At the DFT (PBEsol) level, Mo at the Σ5 (310)[001] symmetric tilt grain boundary of Rh (fcc) (segregant areal density 1.09 nm^-2) (remark: the same calculation in r2SCAN missed its lab check) shows a most negative segregation energy among the sites, from the most stable site in bulk Rh (negative = attractive) of -0.20 eV. At the HSE06 hybrid DFT level, Ni3Li5N3 [P-62m] (r2SCAN-relaxed structure) shows an average carrier speed at the Fermi level of 7.84 ×10⁵ m/s. According to r²SCAN+rVV10//rev-vdW-DF2, the reaction Ru(C2H5)(Cp)* → Ru(Cp)* + C2H5* on Ru(10-11) (remark: the same calculation in rev-vdW-DF2 missed its lab check; the barrier may be far too high, as the path may not begin at the reactant's lowest pose) has an intrinsic activation energy of the surface step, from the adsorbed reactant of 0.86 eV. At the rev-vdW-DF2 level, the ligand-loss step Al(N(CH3)2)Cl_ads → AlCl_ads + N(CH3)2_ads on the Al/Rh-terminated RhAl(110) slab (remark: this method missed its lab check) shows an intrinsic activation energy of the surface step, from the adsorbed reactant of 0.70 eV. According to r²SCAN+rVV10, the band of the antisymmetric deformation of CH3 bonded to Si (2 modes per cell) at the reacting site before the step SiH2CH3* → SiH* + CH4(g) (at two bonded surface atoms (Si-SiH2CH3 and Si-H)) on otherwise H-covered Si(110) (1.3 nm² cell) has an intensity-weighted centroid of the harmonic frequencies of 1443 cm^-1 and an ω_harm (D in place of H) of 1041 cm^-1. According to HSE06 hybrid DFT, substitutional Cr on the W site with an adjacent H adatom in freestanding single-layer 2H-WS2 (remark: not checked against measurements) has an association energy (isolated defects minus complex) for neutral defects of 1.36 eV. According to r²SCAN on r²SCAN+rVV10 geometries, a surface Hf atom (bonded to 6 O and H, and to C of the adsorbate; 1.5 Å below the adsorbate-free surface's top heavy atom) beside intact adsorbed HfCp(NMe2)3 on clean (-111) face of HfO2 in the monoclinic phase (0.76 nm⁻² coverage) has a Bader atomic charge q(Hf) in the electronic ground state of 2.60 e and a q_Bader(Hf) with the core hole (hole charge included) of 2.73 e. According to optB88-vdW on rev-vdW-DF2 geometries, an ordered monolayer of the thiol C12H26S (R-SH → RS* + ½ H2, R = dodecyl) on pristine (110) facet of Mo (molecules packed at 3.58 per nm², 1 to a cell) (remark: this kind of calculation missed its lab check; such changes were mostly too negative; noisy by about 0.05 eV) has a ΔΦ of -1.57 eV. According to r²SCAN+rVV10, La,Ti-codoped polar orthorhombic (Pca2_1) Hf0.5Zr0.5O2 with La on 6.25% and Ti on 3.12% of the cation sites and compensating vacancies on 1.56% of the O sites (0 GPa, Zr15Hf14La2TiO63 quasirandom supercell, single configuration) has a volume per cation of 34.04 Å3 and an average polar anion displacement relative to the fluorite structure of 0.272 angstrom. At the ωB97M-V without VV10//ωB97X-D3(BJ) level, gaseous BHEt (name: ethylhydridoboron) (remark: not checked against measurements) shows a static isotropic electronic polarizability α_iso of 6.86 Å3. According to r2SCAN meta-GGA, interstitial N in NiAl3 [Pnma] (remark: not checked against measurements) has a relative formation energy of N (most stable site = 0) under extreme Al-rich conditions, at which a native defect forms at no energy cost of 0.81 eV, a relative formation energy of N (most stable site = 0) under extreme Ni-rich conditions, at which a native defect forms at no energy cost of 0.00 eV and a formation energy relative to the most stable N site, at the midpoint of the chemical potential range of 0.00 eV. At the r2SCAN meta-GGA level, an O atom (bonded to 4 Zn; 2.89 Å from the defect) at an O vacancy (charge 0; the missing O was bonded to 1 Ga and 2 Zn; nearest metals Zn at 1.6 Å, Ga at 1.7 Å, Zn at 1.8 Å, Zn at 2.7 Å and Zn at 3.3 Å) in amorphous form of InGaZnO4 (remark: not checked against measurements; a learned potential made the glass; with the core hole its sign may differ) shows a ΔEB(O 1s, initial state) with respect to the pristine-film O average of -0.18 eV and an initial-state O 1s core-level shift (CLS) from the same atom's binding energy in the pristine structure of 0.06 eV. According to PBE0-D3(BJ)//ωB97X-D3(BJ), the gas-phase ion-pair formation e⁻ + AsOF → AsO⁺ + F⁻ + e⁻ (remark: not checked against measurements) has a thermochemical onset at 0 K of 10.00 eV. According to LDA on r²SCAN+rVV10 geometries, an Al_Hf + V_O complex at the (010)-plane 180° domain wall in Pca2₁ orthorhombic Hf0.5Zr0.5O2 (tetragonal pattern: kept, polar layers: in register, cation order: alternating planes along c, defect charge: +1, positions in nonpolar parent cell: (0, 0, 0) and (0.25, -0.25, 0.25), O site coordination: 3, wall area per defect: 53 Å², wall motion path: O stays in its cation tetrahedron) (remark: not checked against measurements) has an intrinsic domain-wall motion barrier (no defect) for the same wall area of 0.080 eV. At the harmonic transition-state theory on rev-vdW-DF2 level, the reaction SiH2Br2* → SiHBr2* + H* on Si/Ti-terminated C54-TiSi2(131) (axes a < b < c) (remark: this method missed its lab check on barriers; an adsorbate has partly split; the barrier may be too low, as DFT didn't follow the whole path; it probably has a faster way to split) shows a log10 kf(200 °C) in s⁻¹ of 10.2, a log10 kf(300 °C) in s⁻¹ of 10.7 and a log10 kf(400 °C) in s⁻¹ of 11.1. According to B2GP-PLYP-D3(BJ)//ωB97X-D3(BJ), gaseous MoCp(OH)2 (name: (cyclopentadienyl)dihydroxomolybdenum) (remark: a ground state's spin is unsure) has a ΔEel(doublet → quartet) of 0.00 eV. According to r²SCAN+rVV10, RuO4 adsorbed on amorphous Si2N2O with 1.7 NH2, 3.4 OH and 3.4 NH per nm² (coverage 0.85 per nm², intact) (remark: the gap nearly closes, so it's sensitive to the cell and method; one small patch, and a learned potential made the glass; the surface is metastable, as it has a lower form; at best metastable, as a reacted form is lower in r2SCAN+rVV10) has a minimum H-bond length, surface N-H···O (H···acceptor distance) of 2.22 angstrom and a maximum adsorption-induced Ru–O bond length change of 0.006 angstrom. According to rev-vdW-DF2, O atom transfer from adsorbed CH3O to the Al-terminated θ-CuAl2(001) surface, leaving CH3* (remark: this method missed its lab check) has an intrinsic activation energy of the surface step, from the adsorbed reactant of 1.13 eV. At the r²SCAN+rVV10 level, 4-atom Ni cluster on the W(110) surface (before reaction with the surface) (remark: this method missed its lab check) shows an energy of the heaped or upright form less the flat-lying form of 1.81 eV. According to r²SCAN+rVV10, a supported Mo cluster of 4 atoms on α-SiO2(101) (cristobalite) with 4.9 single SiOH/nm² (minimum-energy surface-parallel geometry) (remark: may include a change of the surface itself; the flat form isn't level) has a shortest Mo-Mo bond length in the cluster of 2.18 angstrom, a minimum distance to surface O atoms of 2.23 angstrom, a total Bader charge of the cluster of 0.88 e, a net spin magnetization of the cluster by Hirshfeld partitioning of 0.0 Bohr magnetons and a cluster–support adhesion energy, E_adh (gas-phase cluster fixed in the adsorbed geometry as reference, positive for binding) of 2.77 eV. According to scalar-relativistic MP2, an isolated pair of neutral Sc and Ir atoms (lowest electronic state found, head-on collision, by centre-of-mass energy) (remark: not checked against measurements) has a minimum internuclear distance at a collision energy of 300 eV of 0.846 angstrom. According to LAK + defect scattering theory, interstitial N in LiAl [Fd-3m] (remark: not checked against measurements; another form has nearly the same energy) has a specific residual resistivity (dilute limit) of 123 μΩ cm per at.%. At the DFT (PBEsol) level, the band of the rock of CH3 bonded to C (mixed with the rock of CH3 bonded to N; the highest in wavenumber of 4 such; 3 modes per cell) at the reacting site after the step Ge-H* + Hf(NEtMe)4 → Ge-Hf(NEtMe)3* + HNEtMe on Ge(100)-(2×1), with one H on each dimer atom (1.3 nm² cell) (remark: not checked against measurements; the product may have lower forms) shows an infrared intensity per cell for polarization perpendicular to the surface of 0.9 km/mol. According to ωB97M-V/SMD//B3LYP-D4 with no outer waters and a literature proton hydration energy, the aqueous half-reaction [Cu(H2O)6]²⁺ + e⁻ ⇌ [Cu(H2O)4]⁺ + 2 H2O (remark: this method missed its lab check; the method's mean absolute error on like measurements is 0.49 V) has an E° vs SHE of 0.74 V. At the PBE0-D3(BJ) level, gaseous In(iPrCp) shows a dipole moment of 0.72 D, an energy of the highest-lying occupied molecular orbital of -6.31 eV, a calculated E_gap (HOMO-LUMO) of 5.67 eV, a zero-point vibrational energy of 439.1 kJ/mol, a S° at T = 298 K of 414 J/(mol K) and a strongest infrared absorption peak, harmonic wavenumber of 787 cm^-1. According to PBE0-D3(BJ), gaseous MgCp2(NHMe2) has a dipole moment of 3.82 D, an energy of the highest-lying occupied molecular orbital of -5.82 eV, a calculated E_gap (HOMO-LUMO) of 5.42 eV, a zero-point vibrational energy of 687.9 kJ/mol, a S° at T = 298 K of 509 J/(mol K) and a strongest infrared absorption peak, harmonic wavenumber of 763 cm^-1. According to ωB97M-V/SMD//B3LYP-D4 with no outer waters, the aqueous [NbO(C2O4)(OH)(H2O)2] complex (distorted octahedral, singlet, ligand bound by 2 carboxyl O; ligand, in any protonation state: oxalate) has a highest occupied orbital eigenvalue εH of -10.309 eV, an E_LUMO (possibly a diffuse state) of 0.158 eV, a continuum-model energy of solvation of -225.4 kJ/mol and a dipole moment of 19.61 D. According to ωB97X-D3(BJ), the transition state of the gas-phase reaction Si(CH3)3(OCH3) + SiH3NHSiH3 → Si(CH3)3(N(SiH3)2) + CH3OH (singlet path; second reactant: a molecular model of an imide bridge; surface modeled: silicon nitride) has a forming H–O bond length of 1.31 angstrom and a BO_Mayer(H–O) of the forming bond of 0.35. At the PBE0-D3(BJ)//ωB97X-D3(BJ) level, the gas-phase ligand exchange TiCpCl3 + Al(CH3)3 → Ti(CH3)CpCl2 + Al(CH3)2Cl (remark: not checked against measurements) shows a reaction enthalpy ΔHr (298 K) of -7.8 kJ/mol. According to r²SCAN + SOC, Pd2BaP2 [P4/mmm] (r2SCAN-relaxed structure) has a ballistic conductance per unit area across the (001) plane of 0.249 ×10¹⁵ S/m², a ballistic conductance per unit area across the (100) plane of 0.330 ×10¹⁵ S/m², a ballistic conductance per unit area across the (110) plane of 0.400 ×10¹⁵ S/m², a ballistic conductance per unit area across the (101) plane of 0.333 ×10¹⁵ S/m² and a ballistic conductance per unit area across the (111) plane of 0.377 ×10¹⁵ S/m². At the transition-state theory on rev-vdW-DF2//r²SCAN+rVV10 level, the reaction Mo(CO)6 → Mo(CO)5* + CO on a-Si3N4 surface bearing 4.3 NH2 groups and 4.3 NH groups per nm² (supercell area 1.16 nm², p_gas = 10 Pa) (remark: this method missed its lab check on sticking probabilities; its edge-sharing tetrahedra may be unusually reactive; one patch of a glass that a learned potential made; the slab has a lower form) shows an activation energy for reaction out of the adsorbed state from the Arrhenius equation at 250 °C of 1.06 eV, a common logarithm of the forward reaction rate coefficient (per second, from the adsorbed state) at 250 °C of 2.4, a log10(k_−1/s⁻¹) for the reverse step at 250 °C of 3.3 and a log10 of the reaction probability per surface collision at 250 °C of -11.5. At the r²SCAN+rVV10 level, the reaction B-O + NH3 → B-NH2 + H-O of one molecule with one B-O bond in borophosphosilicate glass with three B and two P to 14 Si (modelled as Si28B6P4O75) (at one 1.35 Å bond picked as typical, with the attacked B bonded to 3 O, and the leaving O to 1 B and 1 Si at an angle of 149° to the bond) (remark: the glass is a bond-switching model; other bonds change too) shows a ΔZPE of the pre-reaction complex (vs. free molecule + bare glass) of 0.18 eV.